Calculated properties

AlN (aluminum nitride) (P42/mnm, no. 136), uniaxially strained by +3% along [110], zero transverse strain; PBEsol+D3(BJ); energy relative to the unstrained structure 9.979 meV per atom; uniaxial stress (+ tensile, − compressive) 9.697 GPa
Ti3Co2Cu intermetallic (P4/mmm, no. 123), (001) biaxial strain, ε_∥ = +3%, ε_⊥ = 0; EAM (force field); energy relative to the unstrained structure 18.69 meV per atom; half-trace of the in-plane stress tensor (compression negative) 6.539 GPa
LiBa4CuC2O10 (I-42m, no. 121), -0.75% axial strain in the [100] direction; r²SCAN; energy relative to the unstrained structure 0.315 meV per atom; uniaxial stress (+ tensile, − compressive) -0.967 GPa
CuF3 (R-3c), +2.4% biaxial strain in the (10-10) plane, other dimensions held; WC; energy relative to the unstrained structure 5.851 meV per atom; half-trace of the in-plane stress tensor (compression negative) 3.442 GPa
La6LuScO2 (lanthanum lutetium scandium oxide) (Fm-3m, no. 225), (001) biaxial strain, ε_∥ = +1%, ε_⊥ = 0; MACE-MPA-0 (machine-learned potential); energy relative to the unstrained structure 2.036 meV per atom; half-trace of the in-plane stress tensor (compression negative) 1.173 GPa
Pb2Sn2S3Se (R-3m, no. 166), -1.5% axial strain in the [0001] direction; MACE-MPA-0 (machine-learned potential); energy relative to the unstrained structure 0.644 meV per atom; uniaxial stress (+ tensile, − compressive) -0.501 GPa
HgInPTe (R3m), +3% biaxial strain in the (10-10) plane, other dimensions held; HSE12s; energy relative to the unstrained structure 20.28 meV per atom; half-trace of the in-plane stress tensor (compression negative) 3.391 GPa
Si2CSn (Fmm2, no. 42), ε_biax = -3% in the (010) plane; BEEF-vdW; energy relative to the unstrained structure 23.07 meV per atom; half-trace of the in-plane stress tensor (compression negative) -6.622 GPa
Cu2CdSnTe4 (I-42m), +0.8% uniaxial strain along [001]; MACE-MPA-0 (machine-learned potential); energy relative to the unstrained structure 0.162 meV per atom; uniaxial stress (+ tensile, − compressive) 0.211 GPa
BaNiF6 (barium nickel fluoride) (R-3m, no. 166), +2% axial strain in the [1-100] direction; r²SCAN; energy relative to the unstrained structure 1.097 meV per atom; uniaxial stress (+ tensile, − compressive) 1.210 GPa
MgAg2TiSe4 (magnesium silver titanium selenide) (I-4, no. 82), +1.5% shear deformation between [110] and [001]; r²SCAN; energy relative to the unstrained structure 0.240 meV per atom; shearing stress 0.198 GPa
MgO (magnesium oxide) (P42/mnm, no. 136), -1% axial strain in the [110] direction; r²SCAN; energy relative to the unstrained structure 0.614 meV per atom; uniaxial stress (+ tensile, − compressive) -1.441 GPa